interstitial N$_2$ molecule in a-InZnO with In:Zn = 1:3, located by a void, where at net charge 0 it sits as N$_2$ in molecular form, one N free of metal bonds and the other forming a 2.27 Å Zn–N bond, electron chemical potential at the CBM, referred to gaseous N$_2$
functional: r2SCAN
remark: a learned potential made the glass; not checked against measurements; without dispersion; one site in one model
formation energy (charge 0): 1.08 eV

ZrO$_2$ (polar orthorhombic Pca2₁) doped with Tm on 6.25% of the cation sublattice and charge-balanced by vacancies on 1.56% of O sites, no applied stress, one SQS realization with cell contents Zr$_{30}$Tm$_2$O$_{63}$
functional: LDA
remark: not checked against measurements
mean optical permittivity: 5.41

amorphous In-Zn oxide (In:Zn = 5:1), Zn atom (bonded to 4 O; 3.99 Å from the defect) at an O vacancy with one H 3.7 Å away (charge -1; as H on metal; the missing O was bonded to 3 In; the metals nearest to the vacant site are In at 1.9 Å, In at 2.0 Å, In at 2.4 Å, In at 2.7 Å and Zn at 4.0 Å)
functional: LAK on r²SCAN geometries
remark: such values missed their lab check; a learned potential made the glass; the structure isn't a minimum in HSE06; it may ionize in a larger cell; metals trap two of the electrons, and in HSE06 such forms are almost never as stable as charge +1
quadrupole coupling C_Q of ⁶⁷Zn: -18.9 MHz

In-Ga-O in the amorphous phase (In:Ga at. ratio 1:5), O atom (bonded to 1 In and 2 Ga at 1.83 to 2.12 Å) (the higher in coupling of 2 such), defect-free, melt-quenched sample 7
functional: r²SCAN with semicore states
remark: such values missed their lab check; a learned potential made the glass
quadrupole coupling C_Q of ¹⁷O: 5.39 MHz

Si$_{0.5}$Ge$_{0.5}$(100)(2×1) surface with one chlorine atom bonded to each end of every dimer, N atom (bonded to 2 C, and to Ge of the surface) of intact adsorbed pyridine, surface coverage 0.82 nm⁻²
functional: r²SCAN ΔSCF on r²SCAN+rVV10 geometries
remark: one random arrangement of the alloy; a bond of the surface opens; less sure, as electrons probably drifted into a level that the hole pulls down
core-level N 1s binding energy (from the vacuum level of the adsorbate-free surface, calibrated to one measured line): 406.26 eV

amorphous-phase ZrF$_4$, reaction Zr* + 4 F* + 3 Sn(acac)2(g) → Zr vacancy + ZrF(acac)3(g) + 3 SnF(acac)(g) at a top Zr atom (originally bonded to 6 F), 1.39 nm² supercell
functional: r²SCAN+rVV10
remark: this method missed its lab check on which materials etch; one site of one small amorphous model
overall reaction energy per atom removed: 2.09 eV

baddeleyite (zirconium dioxide), complex of F at the O position and Nb at the Zr position, charge 0, spin 1, on the O site with 3 Zr at a mean 2.09 Å, about C1 symmetry, nucleus: O with 3 Zr at 2.13 to 2.23 Å and 1 Nb at 2.20 Å, 2.2 Å from the atom with the most spin
functional: PBEsol on HSE06 geometries
isotropic ¹⁷O hyperfine coupling a: 1.99 MHz
axial ¹⁷O hyperfine coupling b (A∥ = a + 2b): -1.86 MHz
quadrupole coupling eQVzz/h of ¹⁷O: -0.76 MHz
net spin on the atom (in its Voronoi cell): 0.069 electrons

amorphous In-Ga-Zn oxide (In:Ga:Zn = 5:1:6), Zn atom (bonded to 4 O; 2.38 Å from the defect) at interstitial H (charge -1; as a hydroxyl; nearest metals Zn at 2.4 Å, Zn at 2.4 Å, In at 2.6 Å, In at 2.7 Å and Ga at 3.1 Å)
functional: HSE06 on r²SCAN geometries
remark: such values missed their lab check; a learned potential made the glass; it may ionize in a larger cell; metals trap two of the electrons, and in HSE06 such forms are almost never as stable as charge +1
quadrupole coupling C_Q of ⁶⁷Zn: 19.5 MHz